Relaxed structures from a DFT study of N on O's site near the interface of SiO2 on the polar faces of Al0.25Ga0.75N

They can include metastable forms and reference structures, such as a clean host or a free molecule. Learned potentials proposed many of the starting structures, and made any amorphous part.

A periodic cell (Al20Ga59H6N76O72Si33, charge +1), relaxed in HSE06:
266
Lattice="11.4786 0 0 -0.4415 11.4701 0 0.8757 -0.6175 24.9292" pbc="T T T"
N 8.512 7.192 0.541
N 2.324 8.851 0.473
N 4.648 11.083 0.607
N 9.425 4.175 0.702
N 3.314 5.734 0.74
N 0.179 6.463 0.731
N 5.443 7.954 0.712
N 6.257 4.911 0.75
N 1.926 0.452 0.877
N 10.4 1.15 0.948
N 7.247 1.927 0.878
N 4.158 2.709 0.943
N 1.058 3.419 0.862
N 10.783 9.586 0.869
N 7.811 10.35 0.89
Ga 4.118 9.32 1.227
Ga 3.78 0.87 1.331
Ga 11.175 4.718 1.349
Ga 8.046 5.417 1.263
Ga 1.942 7.05 1.279
Ga 10.32 7.735 1.252
Ga 7.239 8.536 1.327
Al 1.083 10.097 1.281
Ga 6.816 0.111 1.361
Ga 9.038 2.412 1.409
Ga 2.815 3.99 1.429
Al 5.041 6.192 1.383
Al 0.622 1.681 1.459
Ga 5.929 3.193 1.496
Al 9.518 10.878 1.458
N 10.308 7.753 3.235
N 4.138 9.26 3.235
N 1.136 10.019 3.208
N 6.803 0.123 3.315
N 3.76 0.89 3.304
N 0.66 1.678 3.328
N 11.2 4.724 3.297
N 8.064 5.478 3.253
N 5.035 6.25 3.288
N 2.003 7.047 3.267
N 7.188 8.515 3.276
N 9.48 10.825 3.331
N 9.004 2.439 3.357
N 5.936 3.238 3.412
N 2.841 4.031 3.367
Ga 1.981 0.361 3.874
Ga 10.355 1.161 3.919
Ga 4.154 2.694 3.946
Ga 1.063 3.474 3.941
Ga 9.423 4.244 3.923
Al 6.349 5.008 3.916
Al 3.292 5.786 3.91
Ga 0.202 6.513 3.876
Ga 8.543 7.251 3.891
Al 5.453 8.019 3.868
Al 2.416 8.793 3.882
Ga 10.821 9.533 3.864
Ga 7.69 10.307 3.907
Ga 4.606 11.051 3.919
Ga 7.239 1.911 3.961
N 1.972 0.378 5.83
N 6.359 5.013 5.815
N 3.266 5.805 5.819
N 8.56 7.281 5.847
N 5.451 8.065 5.785
N 2.442 8.782 5.819
N 10.817 9.553 5.823
N 10.352 1.159 5.86
N 7.225 1.887 5.902
N 4.149 2.7 5.891
N 1.033 3.492 5.876
N 9.48 4.26 5.874
N 0.235 6.493 5.858
N 7.658 10.349 5.868
N 4.634 11.048 5.892
Ga 0.65 1.674 6.442
Ga 9.016 2.447 6.437
Ga 2.815 4.011 6.448
Al 11.222 4.744 6.448
Al 1.97 7.033 6.433
Ga 10.344 7.771 6.434
Al 4.179 9.292 6.443
Ga 1.102 10.067 6.449
Ga 9.464 10.827 6.416
Al 6.807 0.133 6.459
Ga 3.738 0.89 6.452
Ga 5.933 3.235 6.48
Ga 8.111 5.5 6.505
Ga 5.047 6.285 6.491
Ga 7.217 8.547 6.475
N 11.226 4.728 8.339
N 6.811 0.163 8.359
N 3.714 0.944 8.413
N 0.684 1.644 8.389
N 9.014 2.443 8.362
N 5.907 3.282 8.447
N 2.849 3.986 8.39
N 1.985 7.035 8.359
N 10.324 7.794 8.38
N 7.193 8.526 8.449
N 4.225 9.273 8.37
N 1.116 10.131 8.449
N 9.468 10.823 8.362
N 8.067 5.48 8.464
N 5.103 6.289 8.486
Ga 10.349 1.164 8.921
Al 4.154 2.74 8.914
Ga 0.176 6.515 8.949
Al 1.99 0.441 8.973
Ga 7.25 1.966 8.994
Ga 1.074 3.455 9.018
Ga 9.459 4.219 9.006
Ga 3.325 5.745 9.044
Ga 2.454 8.815 8.962
Ga 10.785 9.563 8.988
Ga 7.69 10.331 8.963
Ga 4.61 11.096 8.962
Al 6.354 5.009 9.142
Ga 8.569 7.264 9.067
Al 5.486 8.039 9.12
N 10.341 1.183 10.828
N 4.117 2.778 10.757
N 2.01 0.458 10.93
N 9.48 4.156 10.922
N 0.228 6.555 10.878
N 7.716 10.354 10.913
N 4.601 11.098 10.934
N 7.297 1.965 10.966
N 1.037 3.379 10.969
N 3.258 5.801 11.03
N 8.613 7.255 11.005
N 2.448 8.801 11.012
N 10.811 9.604 10.982
N 6.336 4.998 11.136
N 5.452 8.102 11.081
Al 1.939 7.033 11.24
Ga 1.118 10.128 11.296
Ga 6.819 0.177 11.437
Ga 3.821 1.028 11.374
Ga 9.477 10.896 11.418
Al 0.583 1.617 11.506
Al 9.066 2.423 11.521
Ga 11.242 4.736 11.524
Ga 5.852 3.144 11.551
Ga 2.792 3.958 11.635
Ga 7.3 8.54 11.581
Ga 8.203 5.442 11.67
Ga 10.377 7.772 11.731
Al 4.169 9.391 11.68
Ga 4.999 6.302 11.871
O 5.161 2.069 13.009
O 11.746 0.995 13.105
O 9.301 2.107 13.211
H 2.873 3.868 13.158
H 10.582 7.926 13.247
O 6.862 -0.269 13.289
O 11.381 5.167 13.272
O 3.698 9.734 13.321
O 8.703 5.259 13.391
O 7.705 8.828 13.358
O 9.131 11.05 13.648
O 4.822 6.41 13.71
Si 10.347 1.108 13.898
Si 7.706 10.269 13.984
Si 10.085 5.219 14.217
Si 5.171 2.422 14.601
N 4.129 10.242 14.562
Si 6.004 -0.335 14.776
O 6.286 3.582 14.812
O 3.688 2.768 15.098
O 10.175 3.954 15.217
O 2.977 5.31 15.24
Si 4.182 6.429 15.2
O 10.084 6.496 15.24
O 5.714 1.103 15.393
O 10.683 1.416 15.431
O 6.92 10.435 15.4
O 3.554 7.872 15.567
O 1.145 3.265 15.722
Si 2.666 3.819 15.809
Si 3.431 9.425 15.927
Si 11.069 2.901 16.018
O 7.767 5.487 15.98
Si 7.117 4.002 16.147
O 1.853 9.626 16.16
Si 8.94 6.561 16.366
O 5.18 6.241 16.486
O 8.166 2.874 16.617
O 8.538 8.133 16.557
O 10.825 9.482 16.612
O 4.247 10.121 17.163
Si 0.793 9.332 17.342
Si 9.387 9.279 17.334
O 3.033 3.82 17.35
O 6.044 4.026 17.365
O 8.522 10.63 17.484
O 10.577 2.859 17.572
O 9.464 6.095 17.825
Si 5.617 5.504 17.873
Si 9 2.772 18.016
O 0.988 7.869 18.048
O 1.044 10.497 18.441
O 6.601 -0.369 18.634
Si 4.581 10.783 18.641
Si 8.187 -0.15 18.744
O 6.926 6.091 18.659
O 8.605 1.403 18.755
Si 3.055 4.486 18.798
O 9.815 8.895 18.846
O 4.228 0.714 18.906
O 4.389 5.41 18.911
O 8.587 3.978 19.022
O 1.754 5.43 18.996
Si 8.452 5.594 18.992
Si 1.328 6.95 19.358
O 3.14 3.202 19.749
O 4.198 9.679 19.771
Si 3.479 1.654 20.032
Si 0.962 10.951 19.993
O 2.616 7.593 20.082
O 8.301 10.611 20.102
O 2.026 0.946 20.244
Si 9.686 9.789 20.201
O 8.937 6.244 20.376
O 11.544 6.858 20.38
O 10.884 10.858 20.421
Si 3.12 8.968 20.752
O 1.826 9.93 20.891
Si 10.124 7.052 21.112
O 4.458 1.78 21.309
O 9.764 8.621 21.296
O 5.839 -0.289 22.09
O 3.624 8.631 22.26
Si 5.292 1.144 22.522
O 10.115 6.475 22.65
O 6.157 8.643 23.184
O 6.464 1.954 23.299
O 5.354 4.189 23.252
O 11.501 4.287 23.305
O 1.546 7.343 23.309
O 10.225 1.923 23.412
O 8.799 4.104 23.406
O 2.771 4.735 23.366
O 7.417 6.259 23.437
O 1.566 0.888 23.532
Ga 6.054 10.38 23.544
O 8.238 -0.553 23.611
O 4.707 6.62 23.571
Si 2.711 8.389 23.593
O 4.142 0.706 23.664
Ga 7.032 3.72 23.71
Ga 1.202 5.59 23.7
Si 8.963 6.755 23.744
O 8.722 8.336 23.659
O 2.058 9.888 23.725
O 10.363 10.339 23.655
Si 10.231 3.471 23.812
Ga 11.302 0.59 23.888
Si 4.223 5.093 23.867
Si 6.173 7.248 23.865
Si 2.761 -0.021 24.044
Si 8.891 9.866 24.052
H 8.094 1.273 24.783
H 1.957 2.787 24.768
H 11.596 9.065 24.779
H 5.109 2.117 24.856

A periodic cell (Al20Ga59H6N76O72Si33, net moment 1 μB), relaxed in HSE06:
266
Lattice="11.4786 0 0 -0.4415 11.4701 0 0.8757 -0.6175 24.9292" pbc="T T T"
N 8.51 7.172 0.512
N 2.331 8.833 0.465
N 4.649 11.067 0.61
N 9.431 4.157 0.7
N 3.316 5.713 0.742
N 0.186 6.445 0.727
N 5.437 7.934 0.715
N 6.258 4.89 0.758
N 1.919 0.422 0.876
N 10.401 1.131 0.942
N 7.252 1.907 0.882
N 1.061 3.395 0.865
N 10.785 9.565 0.859
N 7.812 10.328 0.879
N 4.16 2.689 0.955
Ga 10.321 7.714 1.247
Ga 4.117 9.305 1.238
Ga 3.775 0.848 1.336
Ga 8.051 5.401 1.262
Ga 1.947 7.035 1.285
Ga 7.241 8.514 1.324
Al 1.086 10.068 1.283
Ga 6.818 0.089 1.368
Ga 9.044 2.393 1.417
Ga 2.816 3.969 1.441
Ga 11.182 4.7 1.356
Al 5.042 6.171 1.392
Al 0.623 1.655 1.466
Ga 5.932 3.17 1.509
Al 9.52 10.856 1.454
N 8.072 5.455 3.249
N 10.314 7.729 3.226
N 4.142 9.238 3.238
N 1.141 9.992 3.206
N 6.809 0.097 3.317
N 3.762 0.863 3.305
N 0.665 1.652 3.329
N 11.208 4.7 3.3
N 5.04 6.226 3.292
N 2.008 7.025 3.269
N 7.195 8.49 3.272
N 9.487 10.801 3.325
N 9.014 2.413 3.36
N 5.943 3.212 3.42
N 2.843 4.005 3.373
Ga 1.984 0.333 3.887
Ga 10.365 1.133 3.936
Ga 9.431 4.219 3.933
Al 6.357 4.983 3.921
Al 3.294 5.76 3.919
Ga 0.205 6.491 3.889
Ga 8.554 7.228 3.898
Al 5.458 7.998 3.875
Al 2.421 8.771 3.895
Ga 10.827 9.508 3.873
Ga 7.701 10.284 3.917
Ga 4.61 11.028 3.933
Ga 7.249 1.884 3.971
Ga 4.156 2.664 3.957
Ga 1.066 3.444 3.957
N 1.979 0.349 5.833
N 6.372 4.985 5.813
N 3.27 5.776 5.821
N 8.578 7.256 5.848
N 5.46 8.042 5.788
N 2.452 8.758 5.823
N 10.83 9.524 5.823
N 10.368 1.127 5.87
N 7.239 1.856 5.904
N 4.153 2.665 5.895
N 1.036 3.456 5.887
N 9.492 4.231 5.879
N 0.241 6.468 5.863
N 7.675 10.325 5.872
N 4.642 11.021 5.9
Al 1.977 7.011 6.444
Ga 9.485 10.794 6.447
Al 6.817 0.103 6.475
Ga 3.735 0.855 6.482
Ga 0.665 1.634 6.484
Ga 9.032 2.413 6.454
Ga 5.941 3.2 6.48
Ga 2.819 3.979 6.46
Al 11.234 4.717 6.465
Ga 8.126 5.476 6.513
Ga 5.055 6.254 6.488
Ga 10.359 7.755 6.469
Ga 7.233 8.521 6.477
Al 4.186 9.267 6.464
Ga 1.109 10.044 6.482
N 6.823 0.13 8.368
N 3.713 0.902 8.434
N 0.707 1.593 8.428
N 9.033 2.406 8.371
N 5.913 3.242 8.43
N 2.852 3.95 8.392
N 11.243 4.699 8.352
N 1.992 7.013 8.356
N 10.346 7.784 8.413
N 7.213 8.497 8.434
N 4.238 9.248 8.392
N 9.501 10.785 8.381
N 8.085 5.457 8.464
N 5.112 6.25 8.472
N 1.132 10.107 8.453
Al 4.158 2.699 8.919
Ga 10.364 1.121 8.968
Ga 7.262 1.935 9.004
Ga 1.079 3.408 9.046
Ga 9.473 4.185 9.013
Ga 3.323 5.716 9.035
Ga 0.192 6.491 8.974
Ga 2.443 8.799 8.998
Ga 7.72 10.3 8.98
Ga 4.622 11.083 8.994
Al 2.005 0.383 9.091
Al 6.367 4.963 9.12
Ga 8.584 7.25 9.087
Al 5.515 7.997 9.088
Ga 10.836 9.553 9.091
N 4.123 2.748 10.745
N 10.343 1.143 10.868
N 9.49 4.129 10.921
N 0.251 6.531 10.903
N 7.75 10.313 10.898
N 2.034 0.408 11.039
N 7.298 1.95 10.953
N 1.032 3.335 10.993
N 3.26 5.759 11.008
N 8.612 7.244 11.022
N 2.49 8.762 11.001
N 4.611 11.066 10.986
N 6.352 4.942 11.084
N 5.488 8.04 11.055
N 10.871 9.594 11.066
Al 1.966 7.012 11.267
Al 4.209 9.321 11.442
Ga 6.87 0.149 11.496
Ga 3.84 1.029 11.515
Al 9.066 2.395 11.543
Ga 5.848 3.093 11.538
Ga 11.248 4.706 11.535
Ga 9.49 10.85 11.508
Al 0.585 1.561 11.58
Ga 2.798 3.917 11.623
Ga 8.201 5.418 11.632
Ga 7.322 8.548 11.64
Ga 10.392 7.765 11.748
Ga 1.167 10.089 11.748
Ga 5.023 6.217 11.79
O 4.989 1.959 12.981
H 2.866 3.834 13.145
O 11.682 0.954 13.176
O 9.298 2.121 13.232
O 6.981 0.007 13.265
O 11.334 5.141 13.284
H 10.505 7.857 13.273
O 8.638 5.227 13.363
O 7.497 8.934 13.411
O 1.643 9.75 13.481
O 4.917 6.116 13.619
O 9.056 11.028 13.785
Si 10.266 1.066 13.957
Si 7.46 10.416 14.02
Si 10.016 5.224 14.189
O 3.075 7.688 14.497
N 4.136 10.035 14.464
Si 5.069 2.251 14.594
O 6.253 3.376 14.735
Si 2.596 9.233 14.656
Si 3.998 6.397 14.915
O 3.607 2.715 15.102
O 10.065 3.994 15.227
O 2.894 5.228 15.18
O 9.993 6.535 15.173
O 5.413 0.94 15.456
O 10.57 1.449 15.493
O 6.718 10.38 15.481
O 1.046 3.249 15.695
Si 5.156 10.823 15.666
Si 2.581 3.76 15.789
O 7.617 5.594 15.837
Si 10.965 2.945 16.021
Si 6.98 4.085 16.012
O 1.909 9.398 16.098
O 4.862 6.629 16.314
Si 8.826 6.642 16.265
O 8.53 8.236 16.513
O 10.85 9.562 16.64
O 7.991 3.029 16.691
O 5.767 4.302 17.064
O 4.63 10.455 17.156
Si 0.844 9.294 17.291
Si 9.389 9.358 17.32
O 2.871 3.813 17.352
O 8.541 10.725 17.531
O 10.469 3.027 17.576
Si 5.433 5.784 17.621
O 9.316 6.13 17.722
Si 8.9 2.945 18.037
O 0.914 7.83 18.013
O 1.232 10.456 18.364
O 6.774 6.269 18.451
Si 3.027 4.562 18.749
O 4.258 5.62 18.711
Si 4.747 10.906 18.717
Si 8.311 -0.017 18.836
O 8.646 1.551 18.789
O 9.784 8.929 18.837
O 6.739 -0.237 18.936
Si 8.273 5.746 18.899
O 4.355 0.81 18.984
O 8.407 4.131 19.042
O 1.71 5.445 19.067
Si 1.262 6.973 19.354
O 3.323 3.338 19.747
O 4.266 9.676 19.682
Si 1.544 -0.436 19.877
Si 3.534 1.765 20.026
O 2.044 1.092 20.053
O 2.498 7.72 20.071
Si 9.796 9.841 20.184
O 8.492 10.777 20.174
O 8.766 6.451 20.263
O 11.445 6.841 20.327
O 11.044 10.856 20.321
Si 3.168 9.043 20.706
O 2.016 10.164 20.88
Si 10.031 7.097 21.046
O 9.83 8.688 21.297
O 4.392 1.819 21.393
O 5.818 -0.284 22.093
O 3.638 8.629 22.213
Si 5.268 1.143 22.548
O 10.009 6.444 22.551
O 5.364 4.197 23.246
O 6.134 8.636 23.198
O 6.449 1.942 23.325
O 11.476 4.315 23.296
O 1.577 7.315 23.282
O 10.247 1.923 23.397
O 8.79 4.086 23.412
O 2.772 4.694 23.373
O 7.384 6.246 23.435
O 1.57 0.859 23.52
Ga 6.043 10.378 23.546
O 8.229 -0.566 23.605
O 4.676 6.614 23.574
O 8.713 8.324 23.633
Si 2.74 8.367 23.559
O 10.355 10.332 23.646
O 4.145 0.68 23.701
Ga 7.027 3.705 23.727
Ga 1.217 5.574 23.701
Si 8.934 6.738 23.714
O 2.072 9.858 23.706
Si 10.23 3.466 23.812
Ga 11.305 0.579 23.889
Si 4.22 5.074 23.873
Si 6.148 7.237 23.873
Si 2.758 -0.053 24.044
Si 8.885 9.851 24.04
H 8.096 1.254 24.788
H 1.967 2.763 24.771
H 11.604 9.044 24.769
H 5.117 2.097 24.87

A periodic cell (Al20Ga59H6N76O72Si33, net moment 1 μB), relaxed in HSE06:
266
Lattice="11.4786 0 0 -0.4415 11.4701 0 0.8757 -0.6175 24.9292" pbc="T T T"
N 2.33 8.906 0.443
N 8.517 7.249 0.535
N 4.657 11.134 0.616
N 9.428 4.225 0.708
N 6.26 4.956 0.749
N 3.317 5.784 0.746
N 0.183 6.513 0.734
N 5.449 7.999 0.718
N 1.929 0.482 0.86
N 7.253 1.975 0.884
N 4.163 2.757 0.947
N 1.064 3.463 0.869
N 10.796 9.638 0.864
N 7.822 10.391 0.878
N 10.406 1.196 0.953
Ga 4.119 9.368 1.23
Ga 3.783 0.917 1.342
Ga 8.048 5.469 1.27
Ga 1.947 7.108 1.28
Ga 10.327 7.787 1.263
Ga 7.244 8.583 1.341
Al 1.097 10.133 1.293
Ga 6.828 0.156 1.373
Ga 9.045 2.462 1.424
Ga 2.82 4.04 1.445
Ga 11.182 4.767 1.361
Al 5.046 6.238 1.395
Al 0.633 1.722 1.465
Ga 5.933 3.243 1.51
Al 9.526 10.922 1.468
N 10.314 7.806 3.241
N 4.143 9.312 3.238
N 1.144 10.069 3.215
N 6.811 0.174 3.321
N 3.764 0.944 3.31
N 0.671 1.73 3.333
N 11.207 4.778 3.303
N 8.067 5.533 3.261
N 5.04 6.303 3.297
N 2.009 7.104 3.269
N 7.192 8.568 3.285
N 9.486 10.874 3.339
N 9.011 2.493 3.367
N 5.939 3.292 3.424
N 2.845 4.086 3.377
Ga 1.989 0.411 3.896
Ga 10.365 1.213 3.935
Ga 9.432 4.302 3.942
Al 6.352 5.064 3.938
Al 3.295 5.842 3.93
Ga 0.209 6.567 3.898
Ga 8.551 7.306 3.913
Al 5.455 8.072 3.889
Al 2.424 8.846 3.903
Ga 10.83 9.583 3.89
Ga 7.695 10.359 3.931
Ga 4.61 11.104 3.937
Ga 7.243 1.962 3.976
Ga 4.154 2.749 3.972
Ga 1.067 3.529 3.964
N 1.981 0.435 5.844
N 6.359 5.076 5.834
N 3.267 5.868 5.833
N 5.453 8.122 5.804
N 2.451 8.843 5.831
N 10.829 9.604 5.845
N 10.362 1.217 5.869
N 7.227 1.941 5.909
N 4.144 2.761 5.913
N 1.035 3.556 5.895
N 9.492 4.325 5.889
N 0.244 6.552 5.869
N 8.569 7.342 5.864
N 7.662 10.405 5.886
N 4.638 11.106 5.903
Ga 9.018 2.509 6.446
Ga 9.472 10.882 6.435
Al 6.806 0.189 6.489
Ga 3.744 0.946 6.489
Ga 0.664 1.735 6.464
Ga 5.936 3.291 6.499
Ga 2.813 4.085 6.494
Al 11.234 4.814 6.496
Ga 8.116 5.561 6.53
Ga 5.038 6.345 6.536
Al 1.975 7.099 6.47
Ga 10.357 7.819 6.477
Ga 7.218 8.6 6.506
Al 4.184 9.352 6.482
Ga 1.117 10.126 6.49
N 6.806 0.22 8.385
N 3.724 1.007 8.443
N 0.7 1.707 8.401
N 9.012 2.512 8.358
N 2.841 4.075 8.431
N 11.243 4.811 8.39
N 1.988 7.119 8.374
N 10.34 7.838 8.42
N 4.236 9.341 8.4
N 9.479 10.883 8.372
N 5.909 3.339 8.45
N 8.069 5.542 8.479
N 5.084 6.353 8.529
N 7.193 8.579 8.473
N 1.134 10.202 8.48
Ga 10.356 1.241 8.908
Al 4.149 2.817 8.931
Al 2.004 0.516 9.028
Ga 7.254 2.024 9.02
Ga 9.467 4.281 9.031
Ga 2.471 8.869 9.049
Ga 10.803 9.614 8.998
Ga 7.694 10.388 8.984
Ga 4.609 11.154 9.038
Ga 1.073 3.51 9.072
Al 6.348 5.067 9.148
Ga 0.228 6.6 9.071
Ga 8.574 7.322 9.107
Ga 3.282 5.851 9.156
Al 5.482 8.103 9.166
N 10.332 1.269 10.795
N 4.109 2.875 10.755
N 9.486 4.206 10.938
N 7.752 10.401 10.914
N 2.02 0.549 10.994
N 7.296 2.033 10.978
N 1.018 3.407 11.025
N 0.284 6.649 10.998
N 8.6 7.302 11.043
N 2.497 8.937 11.04
N 10.828 9.649 10.979
N 4.603 11.159 11.021
N 6.339 5.039 11.113
N 3.212 5.915 11.127
N 5.442 8.16 11.146
Ga 1.119 10.205 11.307
Ga 9.515 10.968 11.34
Ga 6.866 0.236 11.535
Ga 3.855 1.142 11.476
Ga 5.845 3.194 11.533
Ga 11.251 4.809 11.543
Al 0.537 1.624 11.58
Al 9.063 2.47 11.565
Ga 7.309 8.614 11.647
Ga 2.777 4.042 11.662
Ga 8.191 5.481 11.669
Al 1.946 7.208 11.747
Al 4.193 9.467 11.742
Ga 10.373 7.829 11.777
Ga 5.004 6.309 11.869
O 5.018 1.999 12.941
O 11.538 0.669 13.034
O 9.305 2.017 13.225
H 2.841 3.859 13.175
O 6.909 -0.074 13.289
O 11.302 5.085 13.322
H 10.42 8.012 13.3
O 8.603 5.118 13.39
O 2 7.835 13.403
O 7.507 8.894 13.419
O 5.005 6.133 13.719
Si 10.216 0.926 13.985
N 3.906 9.756 14.107
Si 7.38 10.345 14.081
O 8.913 10.993 14.127
Si 9.983 5.105 14.22
Si 5.003 2.11 14.569
Si 2.647 8.57 14.667
O 6.219 3.124 14.944
O 3.542 2.612 15.015
O 10.072 3.859 15.247
O 3.032 5.167 15.228
Si 4.308 6.183 15.17
O 9.94 6.385 15.232
O 5.117 0.668 15.252
O 10.766 1.369 15.43
O 3.698 7.66 15.447
O 6.45 10.148 15.427
Si 4.891 10.571 15.482
O 1.088 3.298 15.733
O 1.631 9.187 15.749
Si 2.643 3.702 15.79
Si 11.04 2.854 16.02
O 7.683 5.207 15.989
Si 7.058 3.708 16.208
Si 8.801 6.356 16.357
O 5.213 6.035 16.518
O 10.7 9.27 16.544
O 8.358 7.918 16.562
O 8.154 2.641 16.706
O 4.336 10.277 16.988
Si 0.736 9.1 17.109
O 3.071 3.656 17.32
Si 9.26 9.071 17.262
O 8.432 10.452 17.43
O 6.019 3.806 17.451
O 10.596 2.796 17.59
O 9.4 5.903 17.795
Si 5.619 5.305 17.915
O 0.935 7.701 17.933
Si 9.045 2.626 18.072
O 1.137 10.318 18.123
Si 4.601 10.791 18.529
O 6.615 -0.371 18.665
Si 8.207 -0.282 18.73
O 6.914 5.896 18.72
O 4.265 0.723 18.823
O 8.751 1.23 18.803
Si 3.024 4.355 18.754
O 9.683 8.652 18.769
O 1.726 5.309 18.887
O 4.369 5.251 18.928
Si 8.456 5.43 19.022
O 8.603 3.814 19.09
Si 1.329 6.83 19.259
O 4.144 9.642 19.596
O 3.02 3.101 19.743
Si 0.969 10.783 19.685
O 2.653 7.472 19.928
O 2.011 0.77 20.025
Si 3.436 1.562 19.956
Si 9.685 9.622 20.069
O 8.291 10.429 20.071
O 10.877 10.714 20.052
O 11.588 6.738 20.34
O 8.984 6.125 20.372
Si 3.101 8.876 20.588
O 1.746 9.758 20.657
Si 10.172 6.959 21.082
O 9.869 8.542 21.233
O 4.374 1.698 21.265
O 5.81 -0.289 22.102
O 3.583 8.588 22.118
Si 5.268 1.16 22.487
O 10.126 6.467 22.652
O 6.456 1.997 23.212
O 6.141 8.694 23.204
O 5.352 4.233 23.264
O 11.512 4.319 23.315
O 1.534 7.395 23.3
O 10.234 1.964 23.42
O 8.795 4.124 23.405
O 2.772 4.793 23.37
O 7.429 6.318 23.436
O 1.576 0.931 23.527
Si 2.726 8.43 23.513
O 8.246 -0.504 23.607
O 4.712 6.666 23.569
O 8.755 8.393 23.607
O 2.14 9.954 23.618
Ga 6.062 10.434 23.564
O 10.375 10.393 23.634
O 4.15 0.788 23.677
Ga 7.029 3.741 23.702
Ga 1.2 5.641 23.707
Si 8.977 6.811 23.734
Si 10.233 3.512 23.821
Ga 11.316 0.638 23.899
Si 4.225 5.141 23.877
Si 6.178 7.293 23.874
Si 2.779 0.028 24.029
Si 8.905 9.916 24.038
H 8.111 1.318 24.789
H 1.966 2.835 24.774
H 11.609 9.11 24.774
H 5.094 2.16 24.859
